DFT results

Q: What does r²SCAN give for MnRu5Al10 (I4mm, #107) (remark: doubtful: it includes the strain energy of another functional's geometry)?
A: The enthalpy of mixing ΔH_mix from the P4/mmm end members Mn3Al5 and Ru3Al5 is 2.467 meV/atom.